Simulation summary

Q: What does HSE06 + spin-orbit coupling give for the junction between Zn$_{0.1875}$Cd$_{0.8125}$Se and Al$_{0.75}$Ga$_{0.25}$Sb on ZnTe(110) (remark: this method failed a lab check: barrier for electrons)?
A: The conduction band discontinuity ΔE$_c$ (positive if higher in Al$_{0.75}$Ga$_{0.25}$Sb) is 1.21 eV.

Q: What does HSE06 + spin-orbit coupling give for the junction between AlAs$_{0.6875}$P$_{0.3125}$ and Al$_{0.4375}$Ga$_{0.5625}$As on GaAs(001)?
A: The conduction band discontinuity ΔE$_c$ (positive if higher in Al$_{0.4375}$Ga$_{0.5625}$As) is 0.426 eV, the valence band discontinuity ΔE$_v$ (positive if higher in AlAs$_{0.6875}$P$_{0.3125}$) is -0.440 eV, the calculated band gap of AlAs$_{0.6875}$P$_{0.3125}$ is 1.93 eV and the calculated band gap of Al$_{0.4375}$Ga$_{0.5625}$As is 1.92 eV.

Task: estimate the HSE06 + spin-orbit coupling result for the junction between In$_{0.125}$Ga$_{0.875}$As and Al$_{0.5625}$Ga$_{0.4375}$As$_{0.8125}$P$_{0.1875}$ on GaAs(001).
Answer: conduction band discontinuity ΔE$_c$ (positive if higher in Al$_{0.5625}$Ga$_{0.4375}$As$_{0.8125}$P$_{0.1875}$) 0.394 eV, valence band discontinuity ΔE$_v$ (positive if higher in In$_{0.125}$Ga$_{0.875}$As) 0.436 eV, calculated band gap of In$_{0.125}$Ga$_{0.875}$As 1.09 eV and calculated band gap of Al$_{0.5625}$Ga$_{0.4375}$As$_{0.8125}$P$_{0.1875}$ 1.92 eV

Task: estimate the HSE06 + spin-orbit coupling result for the junction between Hg$_{0.5625}$Cd$_{0.4375}$S$_{0.75}$Se$_{0.25}$ and Hg$_{0.0625}$Cd$_{0.8125}$Mg$_{0.125}$S$_{0.8125}$Se$_{0.1875}$ on InP(001).
Answer: conduction band discontinuity ΔE$_c$ (positive if higher in Hg$_{0.0625}$Cd$_{0.8125}$Mg$_{0.125}$S$_{0.8125}$Se$_{0.1875}$) 0.728 eV, valence band discontinuity ΔE$_v$ (positive if higher in Hg$_{0.5625}$Cd$_{0.4375}$S$_{0.75}$Se$_{0.25}$) 0.412 eV, calculated band gap of Hg$_{0.5625}$Cd$_{0.4375}$S$_{0.75}$Se$_{0.25}$ 0.860 eV and calculated band gap of Hg$_{0.0625}$Cd$_{0.8125}$Mg$_{0.125}$S$_{0.8125}$Se$_{0.1875}$ 2.00 eV

Q: What does HSE06 + spin-orbit coupling give for AlAs/Al0.5Ga0.5As on GaAs(001)?
A: The conduction band discontinuity ΔE$_c$ (positive if higher in Al$_{0.5}$Ga$_{0.5}$As) is 0.281 eV, the valence band discontinuity ΔE$_v$ (positive if higher in AlAs) is -0.297 eV, the calculated band gap of AlAs is 1.97 eV and the calculated band gap of Al$_{0.5}$Ga$_{0.5}$As is 1.96 eV.

Q: What does HSE06 + spin-orbit coupling give for the junction between Si$_{0.28125}$Ge$_{0.71875}$ and Si$_{0.65625}$Ge$_{0.34375}$ on Si$_{0.75}$Ge$_{0.25}$(001)?
A: The conduction band discontinuity ΔE$_c$ (positive if higher in Si$_{0.65625}$Ge$_{0.34375}$) is -0.143 eV, the valence band discontinuity ΔE$_v$ (positive if higher in Si$_{0.28125}$Ge$_{0.71875}$) is 0.388 eV, the calculated band gap of Si$_{0.28125}$Ge$_{0.71875}$ is 0.750 eV and the calculated band gap of Si$_{0.65625}$Ge$_{0.34375}$ is 0.996 eV.

Q: What does HSE06 + spin-orbit coupling give for the junction between In$_{0.6875}$Ga$_{0.3125}$As and In$_{0.1875}$Al$_{0.8125}$As on In$_{0.5}$Al$_{0.5}$As(001)?
A: The conduction band discontinuity ΔE$_c$ (positive if higher in In$_{0.1875}$Al$_{0.8125}$As) is 0.881 eV, the valence band discontinuity ΔE$_v$ (positive if higher in In$_{0.6875}$Ga$_{0.3125}$As) is 0.407 eV, the calculated band gap of In$_{0.6875}$Ga$_{0.3125}$As is 0.479 eV and the calculated band gap of In$_{0.1875}$Al$_{0.8125}$As is 1.77 eV.

Task: estimate the HSE06 + spin-orbit coupling result for the junction between In$_{0.4375}$Ga$_{0.5625}$Sb and In$_{0.3125}$Al$_{0.25}$Ga$_{0.4375}$Sb on In$_{0.375}$Al$_{0.625}$Sb(001).
Answer: conduction band discontinuity ΔE$_c$ (positive if higher in In$_{0.3125}$Al$_{0.25}$Ga$_{0.4375}$Sb) 0.265 eV, valence band discontinuity ΔE$_v$ (positive if higher in In$_{0.4375}$Ga$_{0.5625}$Sb) 0.0790 eV, calculated band gap of In$_{0.4375}$Ga$_{0.5625}$Sb 0.227 eV and calculated band gap of In$_{0.3125}$Al$_{0.25}$Ga$_{0.4375}$Sb 0.571 eV

Q: What does HSE06 + spin-orbit coupling give for the junction between In$_{0.3125}$Ga$_{0.6875}$As and Al$_{0.875}$Ga$_{0.125}$As$_{0.8125}$P$_{0.1875}$ on GaAs(001)?
A: The conduction band discontinuity ΔE$_c$ (positive if higher in Al$_{0.875}$Ga$_{0.125}$As$_{0.8125}$P$_{0.1875}$) is 0.377 eV, the valence band discontinuity ΔE$_v$ (positive if higher in In$_{0.3125}$Ga$_{0.6875}$As) is 0.693 eV, the calculated band gap of In$_{0.3125}$Ga$_{0.6875}$As is 0.878 eV and the calculated band gap of Al$_{0.875}$Ga$_{0.125}$As$_{0.8125}$P$_{0.1875}$ is 1.95 eV.

Q: What does a dielectric-dependent hybrid + spin-orbit coupling give for the junction between β-Ga$_2$O$_3$ and β-AlGaO$_3$ on β-AlIn$_{0.25}$Ga$_{0.75}$O$_3$(001)?
A: The conduction band discontinuity ΔE$_c$ (positive if higher in β-AlGaO$_3$) is 0.875 eV, the calculated band gap of β-Ga$_2$O$_3$ is 5.10 eV and the calculated band gap of β-AlGaO$_3$ is 6.11 eV.

Q: What does a dielectric-dependent hybrid + spin-orbit coupling give for the junction between β-Al$_{0.25}$Ga$_{1.75}$O$_3$ and β-Al$_{1.25}$In$_{0.5}$Ga$_{0.25}$O$_3$ on β-Ga$_2$O$_3$($\bar{2}$01)?
A: The conduction band discontinuity ΔE$_c$ (positive if higher in β-Al$_{1.25}$In$_{0.5}$Ga$_{0.25}$O$_3$) is 0.459 eV, the calculated band gap of β-Al$_{0.25}$Ga$_{1.75}$O$_3$ is 5.25 eV and the calculated band gap of β-Al$_{1.25}$In$_{0.5}$Ga$_{0.25}$O$_3$ is 5.59 eV.

Q: What does HSE06 + spin-orbit coupling give for the junction between In$_{0.25}$Ga$_{0.75}$As and In$_{0.9375}$Ga$_{0.0625}$As$_{0.8125}$P$_{0.1875}$ on InP(001)?
A: The conduction band discontinuity ΔE$_c$ (positive if higher in In$_{0.9375}$Ga$_{0.0625}$As$_{0.8125}$P$_{0.1875}$) is -0.138 eV, the valence band discontinuity ΔE$_v$ (positive if higher in In$_{0.25}$Ga$_{0.75}$As) is 0.0532 eV, the calculated band gap of In$_{0.25}$Ga$_{0.75}$As is 0.609 eV and the calculated band gap of In$_{0.9375}$Ga$_{0.0625}$As$_{0.8125}$P$_{0.1875}$ is 0.523 eV.